rock-salt mercury selenide in #225 by r2SCAN meta-GGA (remark: metallic, and in good metals electrons carry most of the heat) => B/G 4.03, longitudinal wave velocity 3.02 km s⁻¹, shear wave velocity 1.30 km s⁻¹, Debye sound velocity vD 1.47 km s⁻¹, Debye temperature θD 153 K, minimum lattice contribution to the thermal conductivity 0.38 W m-1 K-1 [experimental value: HgSe (F-43m): Debye temperature = 151 K]
Na2MnFeF7 in Imma by r2SCAN+U => hole effective mass along the a axis 1.4 m₀
UH2Cl2 in R-3m by r2SCAN+rVV10 => size of the Cl NMR quadrupolar coupling CQ 2.38 MHz, highest nuclear quadrupole resonance frequency of chlorine 1.20 MHz
K3CuS2 in #167 by r2SCAN+rVV10 => in-plane electron effective mass m*ab 0.56 m₀, me* along c 0.35 m₀
Pt6Ga8Si in R-3 by r2SCAN meta-GGA => elastic constant C15 2.2 GPa
Mg3Pd2CuIn3 in #189 by r2SCAN meta-GGA => mean Bader charge on magnesium atoms 1.57 e, mean Bader charge on palladium atoms -1.58 e, mean Bader charge on copper atoms -0.71 e, mean Bader charge on indium atoms -0.29 e
Bi5O2S5 in #12 by r2SCAN meta-GGA (remark: metallic, and in good metals electrons carry most of the heat) => B/G 2.57, longitudinal wave velocity 3.01 km s⁻¹, shear wave velocity 1.53 km s⁻¹, Debye sound velocity vD 1.71 km s⁻¹, Debye temperature θD 179 K, minimum lattice contribution to the thermal conductivity 0.42 W m-1 K-1
K3ErSi2O7 in #193 by r2SCAN meta-GGA => Vzz(Si) 2.66 ×10²¹ V/m², quadrupole asymmetry parameter for silicon 0.19
barium indium niobate in #123 by r2SCAN meta-GGA => shear modulus G 87.0 GPa, Young's modulus 219 GPa, ν 0.26, density 6.64 g/cm³, bulk modulus 148 GPa, universal anisotropy 0.07
KCrAlH6 in #187 by r2SCAN meta-GGA => mh* (ab plane) 0.39 m₀
antiperovskite Ce3AlC by r2SCAN meta-GGA => Ce-5d N(EF) per eV per Ce atom 0.49, Ce-4f N(EF) per eV per Ce atom 0.73, Al-3p N(EF) per eV per Al atom 0.27, C-2p N(EF) per eV per C atom 0.025
C6H10Br2HgN2S4 in #2 by HSE06 hybrid DFT => calculated VBM–CBM gap 3.98 eV
Y2InGe2 in #127 by r2SCAN meta-GGA => K0 74 GPa
K2BaP2O7 in R32 by r2SCAN meta-GGA => in-plane electron effective mass m*ab 0.53 m₀, me* along c 0.55 m₀
K2VI4Br2 in #12 by r2SCAN+U+rVV10 => K 3p orbital occupancy per atom 6.0, VBM-referenced center of mass of the occupied K 3p partial DOS -13.16 eV, V 3d orbital occupancy per atom 3.5, VBM-referenced center of mass of the occupied V 3d partial DOS -2.43 eV, I 5p orbital occupancy per atom 5.4, VBM-referenced center of mass of the occupied I 5p partial DOS -1.50 eV
Ca2MgRh3 in P63/mmc by r2SCAN meta-GGA => interband ε2 at 0.5 eV 46, interband ε2 at 0.75 eV 45, interband ε2 at 1 eV 42, interband ε2 at 1.25 eV 21, interband ε2 at 1.5 eV 20, interband ε2 at 2 eV 19